Relaxed structures from a DFT study of the reaction O-Ti(NMe2)3* + H2O → O-Ti(NMe2)2(OH)* + HNMe2 (co-reactant's ligand exchange; following O-H* + Ti(NMe2)4 → O-Ti(NMe2)3* + HNMe2; the grafted Ti is bonded to two O and one OH of the surface) on hydroxylated monoclinic ZrO2(001), with 7.5 bridging OH per nm²

They can include metastable forms, forms that only their symmetry keeps from distorting, and reference structures, such as a clean host or a free molecule. Many lattices were held, and may come from another functional. Learned potentials proposed many of the starting structures, and made any amorphous part.

A slab (4 C, 28 H, 2 N, 73 O, 1 Ti and 32 Zr atoms), relaxed in r2SCAN+rVV10 with the first 36 atoms held:
140
Lattice="10.2553 0 0 0 10.4642 0 0 0 30" pbc="T T F"
H 3.344 1.965 6.001
H 8.471 1.965 6.001
H 3.344 7.197 6
H 8.47 7.197 6.002
O 3.894 1.322 6.456
O 9.021 1.323 6.457
O 3.894 6.554 6.456
O 9.021 6.554 6.456
H 0.603 0.282 6.557
H 5.73 0.278 6.562
H 0.602 5.511 6.561
H 5.73 5.51 6.561
O 4.349 3.903 6.783
O 9.478 3.904 6.783
O 4.349 9.136 6.783
O 9.477 9.136 6.783
O 1.222 0.825 7.076
O 6.349 0.824 7.078
O 1.222 6.057 7.077
O 6.349 6.056 7.077
Zr 3.026 5.014 7.702
Zr 8.153 5.014 7.702
Zr 3.026 10.246 7.702
Zr 8.154 10.246 7.702
Zr 5.121 2.435 7.93
Zr 10.249 2.435 7.93
Zr 5.122 7.667 7.93
Zr 10.249 7.667 7.93
O 1.74 3.493 8.247
O 6.868 3.492 8.246
O 1.74 8.725 8.247
O 6.868 8.724 8.246
O 3.649 1.244 9.036
O 8.777 1.244 9.037
O 3.649 6.476 9.036
O 8.777 6.476 9.036
O 4.073 3.925 9.343
O 9.197 3.925 9.341
O 4.07 9.156 9.336
O 9.198 9.154 9.336
O 0.864 1.639 9.84
O 5.989 1.643 9.843
O 0.861 6.872 9.841
O 5.988 6.873 9.851
Zr 2.501 2.799 10.24
Zr 7.623 2.805 10.245
Zr 2.5 8.028 10.236
Zr 7.63 8.031 10.242
Zr 4.763 0.223 10.67
Zr 9.891 0.221 10.671
Zr 4.773 5.451 10.686
Zr 9.89 5.455 10.673
O 1.325 4.294 10.984
O 6.454 4.289 11.006
O 1.314 9.507 10.993
O 6.443 9.514 10.99
O 3.194 1.338 11.626
O 8.317 1.339 11.63
O 3.197 6.571 11.633
O 8.319 6.566 11.636
O 3.666 3.878 11.935
O 8.797 3.883 11.934
O 3.662 9.114 11.918
O 8.788 9.108 11.919
O 0.403 0.92 12.549
O 5.535 0.923 12.559
O 5.53 6.145 12.595
O 0.413 6.158 12.561
Zr 2.093 4.986 12.872
Zr 7.249 4.998 12.914
Zr 2.093 10.227 12.875
Zr 7.225 10.219 12.874
Zr 4.359 2.411 13.313
Zr 9.469 2.414 13.306
Zr 9.468 7.642 13.317
Zr 4.345 7.665 13.3
O 0.913 3.508 13.639
O 6.035 3.54 13.684
O 0.874 8.798 13.707
O 6.006 8.778 13.681
O 2.785 1.273 14.217
O 7.895 1.293 14.222
O 2.761 6.524 14.229
O 7.91 6.532 14.247
O 3.229 3.961 14.537
O 3.209 9.205 14.506
O 8.336 9.214 14.502
O 8.39 3.974 14.557
O 10.227 1.69 15.276
O 5.092 1.756 15.308
O 5.03 7.027 15.336
O 10.207 7.015 15.292
Zr 1.66 2.794 15.589
Zr 6.869 2.77 15.597
Zr 1.707 8.015 15.59
Zr 6.841 8 15.618
Zr 3.838 5.449 15.809
Zr 3.81 0.237 15.857
Zr 8.922 0.201 15.863
Zr 9.008 5.461 15.99
O 0.579 4.349 16.326
O 5.626 4.451 16.377
O 0.508 9.629 16.447
O 5.633 9.665 16.433
H 6.278 5.148 16.657
O 7.522 1.23 16.768
O 2.553 1.415 16.812
O 2.401 6.457 16.812
O 7.433 6.479 16.769
H 6.27 10.308 16.819
H 1.116 10.155 16.995
O 8.065 3.828 17.051
O 2.938 9.109 17.073
O 8.127 9.057 17.08
O 2.998 4.024 17.226
H 8.765 8.416 17.411
H 3.391 3.248 17.644
H 3.511 8.508 17.558
H 9.651 2.76 18.019
H 7.781 3.899 17.966
O 9.88 5.966 17.969
Ti 1.381 5.057 18.064
H 0.536 1.51 18.59
H 9.38 6.362 18.686
H 3.987 6.665 18.717
C 0.042 2.465 18.846
N 1.027 3.488 19.142
N 2.167 6.025 19.551
C 3.37 6.818 19.608
H 2.491 2.093 19.741
H 9.662 2.264 19.725
H 3.154 7.896 19.697
C 1.967 2.986 20.125
H 2.708 3.745 20.379
H 3.982 6.543 20.482
H 0.545 5.497 20.778
C 1.426 6.143 20.791
H 1.449 2.676 21.047
H 1.095 7.182 20.96
H 2.041 5.858 21.66

A slab (4 C, 28 H, 2 N, 73 O, 1 Ti and 32 Zr atoms), relaxed in r2SCAN+rVV10 with the first 36 atoms held:
140
Lattice="10.2553 0 0 0 10.4642 0 0 0 30" pbc="T T F"
H 3.344 1.965 6.001
H 8.471 1.965 6.001
H 3.344 7.197 6
H 8.47 7.197 6.002
O 3.894 1.322 6.456
O 9.021 1.323 6.457
O 3.894 6.554 6.456
O 9.021 6.554 6.456
H 0.603 0.282 6.557
H 5.73 0.278 6.562
H 0.602 5.511 6.561
H 5.73 5.51 6.561
O 4.349 3.903 6.783
O 9.478 3.904 6.783
O 4.349 9.136 6.783
O 9.477 9.136 6.783
O 1.222 0.825 7.076
O 6.349 0.824 7.078
O 1.222 6.057 7.077
O 6.349 6.056 7.077
Zr 3.026 5.014 7.702
Zr 8.153 5.014 7.702
Zr 3.026 10.246 7.702
Zr 8.154 10.246 7.702
Zr 5.121 2.435 7.93
Zr 10.249 2.435 7.93
Zr 5.122 7.667 7.93
Zr 10.249 7.667 7.93
O 1.74 3.493 8.247
O 6.868 3.492 8.246
O 1.74 8.725 8.247
O 6.868 8.724 8.246
O 3.649 1.244 9.036
O 8.777 1.244 9.037
O 3.649 6.476 9.036
O 8.777 6.476 9.036
O 4.073 3.925 9.345
O 9.196 3.924 9.342
O 4.07 9.156 9.336
O 9.198 9.154 9.336
O 0.866 1.637 9.838
O 5.99 1.641 9.841
O 0.862 6.869 9.837
O 5.99 6.871 9.85
Zr 2.501 2.797 10.241
Zr 7.623 2.804 10.245
Zr 2.499 8.027 10.236
Zr 7.63 8.031 10.242
Zr 4.762 0.223 10.67
Zr 9.891 0.222 10.672
Zr 4.774 5.451 10.686
Zr 9.891 5.455 10.672
O 1.324 4.289 10.986
O 6.452 4.285 11.01
O 1.311 9.504 10.996
O 6.441 9.511 10.992
O 3.195 1.337 11.626
O 8.317 1.34 11.631
O 3.198 6.571 11.629
O 8.319 6.565 11.636
O 3.666 3.878 11.94
O 8.797 3.884 11.936
O 3.659 9.115 11.918
O 8.787 9.108 11.919
O 0.407 0.929 12.546
O 5.539 0.927 12.556
O 5.532 6.149 12.593
O 0.419 6.164 12.55
Zr 2.094 4.988 12.871
Zr 7.248 4.998 12.916
Zr 2.091 10.226 12.876
Zr 7.224 10.218 12.875
Zr 4.366 2.411 13.316
Zr 9.468 2.414 13.307
Zr 9.466 7.635 13.315
Zr 4.346 7.666 13.299
O 0.905 3.523 13.652
O 6.031 3.546 13.693
O 0.864 8.803 13.71
O 6 8.786 13.687
O 2.792 1.275 14.216
O 7.897 1.288 14.225
O 2.767 6.523 14.218
O 7.906 6.532 14.246
O 3.229 3.96 14.549
O 3.205 9.206 14.506
O 8.336 9.206 14.499
O 8.381 3.979 14.558
O 5.107 1.745 15.314
O 10.243 1.678 15.264
O 5.025 7.032 15.339
O 10.216 6.984 15.278
Zr 1.67 2.79 15.586
Zr 6.874 2.785 15.61
Zr 1.701 8.013 15.589
Zr 6.846 7.993 15.617
Zr 3.832 5.457 15.814
Zr 3.815 0.234 15.857
Zr 8.935 0.191 15.852
Zr 9.005 5.458 16.007
O 0.551 4.304 16.375
O 5.615 4.439 16.374
O 5.638 9.66 16.444
O 0.515 9.632 16.45
O 7.611 1.289 16.791
O 2.553 1.408 16.81
H 6.256 5.077 16.773
O 2.38 6.454 16.784
O 7.442 6.485 16.769
H 6.267 10.263 16.888
H 1.125 10.155 16.999
O 8.006 3.876 17.13
O 2.948 9.102 17.075
O 8.124 9.063 17.076
O 2.965 4.024 17.247
H 8.726 8.419 17.467
H 3.546 8.486 17.511
H 10.028 2.488 17.747
H 8.418 3.233 17.712
H 3.376 3.26 17.669
O 9.918 6.09 17.969
Ti 1.348 5.044 18.094
H 4.224 5.987 18.748
H 9.249 6.097 18.661
C 0.071 2.393 18.793
H 0.644 1.456 18.888
N 0.866 3.533 19.213
H 9.421 2.28 19.413
H 3.687 7.553 19.415
N 2.265 5.988 19.506
C 3.624 6.457 19.535
H 1.98 2.302 20.515
C 1.404 3.242 20.531
H 4.111 6.218 20.494
H 1.387 7.638 20.498
H 0.478 6.115 20.608
C 1.484 6.544 20.591
H 2.059 4.042 20.868
H 0.596 3.106 21.267
H 1.947 6.338 21.57

A slab (4 C, 28 H, 2 N, 73 O, 1 Ti and 32 Zr atoms), relaxed in r2SCAN+rVV10 with the first 36 atoms held:
140
Lattice="10.2553 0 0 0 10.4642 0 0 0 30" pbc="T T F"
H 3.344 1.965 6.001
H 8.471 1.965 6.001
H 3.344 7.197 6
H 8.47 7.197 6.002
O 3.894 1.322 6.456
O 9.021 1.323 6.457
O 3.894 6.554 6.456
O 9.021 6.554 6.456
H 0.603 0.282 6.557
H 5.73 0.278 6.562
H 0.602 5.511 6.561
H 5.73 5.51 6.561
O 4.349 3.903 6.783
O 9.478 3.904 6.783
O 4.349 9.136 6.783
O 9.477 9.136 6.783
O 1.222 0.825 7.076
O 6.349 0.824 7.078
O 1.222 6.057 7.077
O 6.349 6.056 7.077
Zr 3.026 5.014 7.702
Zr 8.153 5.014 7.702
Zr 3.026 10.246 7.702
Zr 8.154 10.246 7.702
Zr 5.121 2.435 7.93
Zr 10.249 2.435 7.93
Zr 5.122 7.667 7.93
Zr 10.249 7.667 7.93
O 1.74 3.493 8.247
O 6.868 3.492 8.246
O 1.74 8.725 8.247
O 6.868 8.724 8.246
O 3.649 1.244 9.036
O 8.777 1.244 9.037
O 3.649 6.476 9.036
O 8.777 6.476 9.036
O 4.073 3.925 9.343
O 9.196 3.924 9.342
O 4.07 9.156 9.336
O 9.198 9.154 9.336
O 0.864 1.639 9.84
O 5.988 1.643 9.844
O 0.86 6.871 9.841
O 5.988 6.873 9.852
Zr 2.5 2.798 10.24
Zr 7.623 2.804 10.245
Zr 2.5 8.027 10.236
Zr 7.63 8.031 10.243
Zr 4.762 0.223 10.671
Zr 9.89 0.221 10.672
Zr 4.773 5.45 10.687
Zr 9.889 5.455 10.674
O 1.324 4.293 10.984
O 6.454 4.289 11.007
O 1.312 9.506 10.993
O 6.443 9.514 10.99
O 3.193 1.337 11.626
O 8.316 1.339 11.63
O 3.196 6.57 11.633
O 8.318 6.566 11.637
O 3.666 3.877 11.935
O 8.796 3.882 11.935
O 3.66 9.113 11.917
O 8.787 9.107 11.92
O 0.402 0.919 12.55
O 5.534 0.921 12.56
O 5.529 6.143 12.597
O 0.412 6.157 12.561
Zr 2.091 4.984 12.873
Zr 7.249 4.996 12.916
Zr 2.091 10.225 12.875
Zr 7.223 10.218 12.875
Zr 4.358 2.411 13.314
Zr 9.467 2.412 13.306
Zr 9.466 7.64 13.317
Zr 4.343 7.664 13.3
O 0.911 3.506 13.64
O 6.035 3.538 13.684
O 0.871 8.796 13.708
O 6.005 8.775 13.68
O 2.784 1.272 14.216
O 7.895 1.292 14.223
O 2.76 6.521 14.228
O 7.91 6.529 14.249
O 3.229 3.96 14.535
O 3.206 9.203 14.505
O 8.335 9.212 14.503
O 8.391 3.973 14.559
O 10.226 1.688 15.279
O 5.09 1.758 15.31
O 5.028 7.027 15.337
O 10.207 7.013 15.293
Zr 1.658 2.793 15.591
Zr 6.869 2.769 15.599
Zr 1.705 8.015 15.59
Zr 6.839 7.999 15.619
Zr 3.839 5.447 15.807
Zr 3.808 0.236 15.857
Zr 8.92 0.199 15.864
Zr 9.008 5.46 15.992
O 0.581 4.349 16.33
O 5.629 4.453 16.375
O 0.505 9.627 16.45
O 5.632 9.667 16.431
H 6.279 5.151 16.655
O 7.52 1.228 16.768
O 2.55 1.412 16.812
O 2.402 6.456 16.81
O 7.431 6.477 16.77
H 6.271 10.313 16.812
H 1.115 10.155 16.993
O 8.066 3.824 17.054
O 2.938 9.108 17.07
O 8.124 9.055 17.081
O 2.999 4.022 17.22
H 8.763 8.414 17.412
H 3.394 3.249 17.643
H 3.505 8.508 17.564
H 9.657 2.773 18.042
H 7.774 3.9 17.966
O 9.883 5.968 17.97
Ti 1.387 5.065 18.064
H 0.548 1.523 18.6
H 9.383 6.36 18.69
H 3.986 6.709 18.695
C 0.056 2.478 18.862
N 1.044 3.5 19.15
N 2.181 6.044 19.543
C 3.374 6.853 19.591
H 2.509 2.104 19.743
H 9.685 2.277 19.746
H 3.145 7.928 19.686
C 1.993 3.002 20.125
H 2.739 3.761 20.364
H 3.997 6.583 20.459
H 0.579 5.495 20.786
C 1.451 6.154 20.791
H 1.107 7.188 20.962
H 1.484 2.703 21.055
H 2.078 5.88 21.654

A slab (4 C, 28 H, 2 N, 73 O, 1 Ti and 32 Zr atoms), relaxed in r2SCAN+rVV10 with the first 36 atoms held:
140
Lattice="10.2553 0 0 0 10.4642 0 0 0 30" pbc="T T F"
H 3.344 1.965 6.001
H 8.471 1.965 6.001
H 3.344 7.197 6
H 8.47 7.197 6.002
O 3.894 1.322 6.456
O 9.021 1.323 6.457
O 3.894 6.554 6.456
O 9.021 6.554 6.456
H 0.603 0.282 6.557
H 5.73 0.278 6.562
H 0.602 5.511 6.561
H 5.73 5.51 6.561
O 4.349 3.903 6.783
O 9.478 3.904 6.783
O 4.349 9.136 6.783
O 9.477 9.136 6.783
O 1.222 0.825 7.076
O 6.349 0.824 7.078
O 1.222 6.057 7.077
O 6.349 6.056 7.077
Zr 3.026 5.014 7.702
Zr 8.153 5.014 7.702
Zr 3.026 10.246 7.702
Zr 8.154 10.246 7.702
Zr 5.121 2.435 7.93
Zr 10.249 2.435 7.93
Zr 5.122 7.667 7.93
Zr 10.249 7.667 7.93
O 1.74 3.493 8.247
O 6.868 3.492 8.246
O 1.74 8.725 8.247
O 6.868 8.724 8.246
O 3.649 1.244 9.036
O 8.777 1.244 9.037
O 3.649 6.476 9.036
O 8.777 6.476 9.036
O 4.077 3.927 9.336
O 9.198 3.927 9.339
O 4.071 9.157 9.334
O 9.199 9.155 9.334
O 5.984 1.648 9.849
O 0.859 1.646 9.851
O 0.854 6.881 9.852
O 5.985 6.878 9.857
Zr 2.504 2.801 10.238
Zr 7.623 2.806 10.243
Zr 2.503 8.026 10.236
Zr 7.632 8.029 10.241
Zr 4.761 0.221 10.669
Zr 9.891 0.218 10.671
Zr 4.775 5.446 10.688
Zr 9.888 5.453 10.676
O 1.335 4.311 10.968
O 6.459 4.295 11.003
O 1.32 9.511 10.988
O 6.449 9.519 10.982
O 3.189 1.331 11.625
O 8.315 1.337 11.628
O 3.193 6.566 11.64
O 8.316 6.562 11.641
O 3.672 3.868 11.911
O 8.798 3.88 11.923
O 3.663 9.106 11.91
O 8.792 9.093 11.915
O 0.384 0.888 12.567
O 5.527 0.907 12.567
O 0.398 6.135 12.588
O 5.52 6.131 12.61
Zr 2.098 4.987 12.861
Zr 7.258 5.001 12.92
Zr 2.092 10.223 12.868
Zr 7.226 10.213 12.867
Zr 4.366 2.417 13.304
Zr 9.46 2.416 13.298
Zr 9.463 7.638 13.327
Zr 4.347 7.667 13.302
O 0.94 3.462 13.584
O 6.047 3.522 13.67
O 0.895 8.757 13.7
O 6.013 8.763 13.668
O 2.791 1.279 14.211
O 7.885 1.286 14.217
O 2.752 6.533 14.25
O 7.917 6.534 14.255
O 3.245 3.986 14.48
O 8.39 3.989 14.539
O 3.215 9.216 14.492
O 8.343 9.209 14.481
O 10.211 1.719 15.271
O 5.072 1.78 15.342
O 5.019 7.043 15.352
O 10.194 7.048 15.379
Zr 1.673 2.785 15.538
Zr 6.88 2.782 15.597
Zr 1.715 8.002 15.587
Zr 6.859 7.981 15.61
Zr 3.801 0.233 15.85
Zr 8.935 0.199 15.835
Zr 3.847 5.444 15.8
Zr 9.041 5.442 16.053
O 0.632 4.389 16.212
O 5.665 4.474 16.347
O 0.554 9.688 16.393
O 5.623 9.661 16.414
H 6.301 5.148 16.709
O 2.448 1.318 16.803
O 7.594 1.277 16.774
O 7.45 6.484 16.784
H 1.171 10.329 16.806
H 6.257 10.266 16.85
O 2.387 6.389 16.864
O 8.094 9.092 17.035
O 8.09 3.804 17.089
O 3.055 3.886 17.076
O 2.983 9.05 17.054
H 3.68 8.468 17.379
H 3.589 3.231 17.536
H 8.629 8.468 17.533
H 8.578 3.127 17.569
Ti 1.461 4.929 18.043
H 0.237 7.886 17.968
N 9.901 5.858 18.304
H 1.486 2.418 18.466
O 1.057 3.255 18.699
C 10.025 7.252 18.726
H 2.738 7.532 19.002
H 9.032 7.658 18.977
H 9.152 4.118 19.287
C 9.135 5.199 19.381
H 8.093 5.544 19.357
N 2.449 5.532 19.591
H 4.21 6.709 19.575
H 0.371 7.338 19.642
C 3.12 6.811 19.722
H 9.571 5.454 20.358
H 2.304 3.712 20.633
H 3.912 4.48 20.699
C 2.825 4.666 20.696
H 2.975 7.225 20.731
H 2.581 5.137 21.66
